Crystal, Case, Functional, Remark, Result
complexation equilibrium [Zn(H₂O)₆]²⁺ + C₇H₃NO₄²⁻ ⇌ [Zn(C₇H₃NO₄)(H₂O)₄] + 2 H₂O in water, "ligand, in any protonation state: dipicolinate", ωB97M-V/C-PCM//B3LYP-D4 with no outer waters, the same calculation in ωB97M-V/SMD missed its lab check, binding constant expressed as log10 K at 25 °C 22.0
aqueous complexation reaction [Co(H₂O)₆]³⁺ + Br⁻ = [CoBr(H₂O)₅]²⁺ + H₂O, -, ωB97M-V/SMD//B3LYP-D4 with 12 explicit outer waters, this method missed its lab check; the method's mean absolute error on like measurements is 2.5 log units; a species may have a lower form, binding constant expressed as log10 K at 25 °C -0.7; standard Gibbs free energy of reaction at 25 °C 4.0 kJ mol⁻¹
reaction [Ru(CH₂N₅)(H₂O)₅]⁺ + CH₂N₅⁻ ⇌ [Ru(CH₂N₅)₂(H₂O)₄] + H₂O in water, "ligand, in any protonation state: 5-aminotetrazolate", LC-ωPBE-D3(BJ)/SMD//B3LYP-D4 with no outer waters, the same calculation in ωB97M-V/SMD missed its lab check; the method's mean absolute error on like measurements is 10.4 log units, binding constant expressed as log10 K at 25 °C 11.0
aqueous equilibrium [Ce(H2O)9]⁴⁺ + Br⁻ ⇌ [CeBr(H2O)8]³⁺ + H2O, -, PBE0-D3(BJ)/SMD//B3LYP-D4 with 12 explicit outer waters, the same calculation in ωB97M-V/SMD missed its lab check; the method's mean absolute error on like measurements is 3.3 log units, binding constant expressed as log10 K at 25 °C -2.7
[Ir(H₂O)₆]3+ + C₂H₈N₂ = [Ir(C₂H₈N₂)(H₂O)₄]3+ + 2 H₂O (aqueous), "ligand, in any protonation state: ethylenediamine", ωB97M-V/SMD//B3LYP-D4 with 12 explicit outer waters, this method missed its lab check; the method's mean absolute error on like measurements is 2.5 log units; a structure keeps a stray imaginary mode, binding constant expressed as log10 K at 25 °C 27.5; standard Gibbs free energy of reaction at 25 °C -157.0 kJ mol⁻¹
reaction of [Pd(C₂H₇NO)(H₂O)₂]²⁺ with C₂H₇NO in water to give [Pd(C₂H₇NO)₂]²⁺ and 2 H₂O, "ligand, in any protonation state: ethanolamine", ωB97M-V/SMD//B3LYP-D4 with 12 explicit outer waters, this method missed its lab check; the method's mean absolute error on like measurements is 2.5 log units, binding constant expressed as log10 K at 25 °C 11.2; standard Gibbs free energy of reaction at 25 °C -63.8 kJ mol⁻¹
the aqueous equilibrium [Ga(H2O)6]³⁺ + C6H6NO6³⁻ ⇌ [Ga(C6H6NO6)(H2O)2] + 4 H2O, "ligand, in any protonation state: nitrilotriacetate", ωB97M-V/SMD//B3LYP-D4 with no outer waters, this method missed its lab check; the method's mean absolute error on like measurements is 9.3 log units, binding constant expressed as log10 K at 25 °C 49.1; standard Gibbs free energy of reaction at 25 °C -280.4 kJ mol⁻¹
the aqueous equilibrium [Pb(CH2N5)(H2O)4]⁺ + CH2N5⁻ ⇌ [Pb(CH2N5)2(H2O)3] + H2O, "ligand, in any protonation state: 5-aminotetrazolate", ωB97M-V/SMD//B3LYP-D4 with no outer waters, this method missed its lab check; the method's mean absolute error on like measurements is 9.3 log units, binding constant expressed as log10 K at 25 °C 1.2; standard Gibbs free energy of reaction at 25 °C -6.8 kJ mol⁻¹
addition of one C₅H₇O₂⁻ ligand to [Ni(C₅H₇O₂)(H₂O)₄]⁺ in water to form neutral [Ni(C₅H₇O₂)₂(H₂O)₂] with loss of 2 H₂O, "ligand, in any protonation state: acetylacetonate", r2SCAN-D4/SMD//B3LYP-D4 with no outer waters, the same calculation in ωB97M-V/SMD missed its lab check; the method's mean absolute error on like measurements is 10.1 log units, binding constant expressed as log10 K at 25 °C 12.3
complex-formation equilibrium Y(C₂O₄)(H₂O)₇⁺ + C₂O₄²⁻ = Y(C₂O₄)₂(H₂O)₄⁻ + 3 H₂O in aqueous medium, "ligand, in any protonation state: oxalate", r2SCAN-D4/SMD//B3LYP-D4 with no outer waters, the same calculation in ωB97M-V/SMD missed its lab check; the method's mean absolute error on like measurements is 10.1 log units, binding constant expressed as log10 K at 25 °C 15.0
the aqueous equilibrium [Ce(H3SiO4)(H2O)7]³⁺ + H3SiO4⁻ ⇌ [Ce(H3SiO4)2(H2O)6]²⁺ + H2O, "ligand, in any protonation state: silicate", r2SCAN-D4/SMD//B3LYP-D4 with 12 explicit outer waters, the same calculation in ωB97M-V/SMD missed its lab check; the method's mean absolute error on like measurements is 2.9 log units, binding constant expressed as log10 K at 25 °C 8.3
reaction [Ga(H₂O)₆]³⁺ + C₈H₄O₄²⁻ ⇌ [Ga(C₈H₄O₄)(H₂O)₄]⁺ + 2 H₂O in aqueous solution, "ligand, in any protonation state: phthalate", PBE0-D3(BJ)/SMD//B3LYP-D4 with no outer waters, the same calculation in ωB97M-V/SMD missed its lab check; the method's mean absolute error on like measurements is 10.0 log units, binding constant expressed as log10 K at 25 °C 21.4
reaction [Rh(H₂O)₆]³⁺ + C₂O₄²⁻ ⇌ [Rh(C₂O₄)(H₂O)₄]⁺ + 2 H₂O in aqueous solution, "ligand, in any protonation state: oxalate", LC-ωPBE-D3(BJ)/SMD//B3LYP-D4 with no outer waters, the same calculation in ωB97M-V/SMD missed its lab check; the method's mean absolute error on like measurements is 10.4 log units, binding constant expressed as log10 K at 25 °C 28.2
complexation equilibrium [Ge(H₂O)₄]²⁺ + C₆H₄O₂²⁻ ⇌ [Ge(C₆H₄O₂)(H₂O)] + 3 H₂O in water, "ligand, in any protonation state: catecholate", ωB97M-V/C-PCM//B3LYP-D4 with no outer waters, the same calculation in ωB97M-V/SMD missed its lab check, binding constant expressed as log10 K at 25 °C 67.7
the aqueous equilibrium [Ce(C2H5NO2)(OH)(H2O)5]³⁺ + C2H4NO2⁻ ⇌ [Ce(C2H5NO2)2(OH)2(H2O)4]²⁺, "ligand, in any protonation state: glycinate", LC-ωPBE-D3(BJ)/SMD//B3LYP-D4 with no outer waters, the same calculation in ωB97M-V/SMD missed its lab check; the method's mean absolute error on like measurements is 10.4 log units, binding constant expressed as log10 K at 25 °C 13.0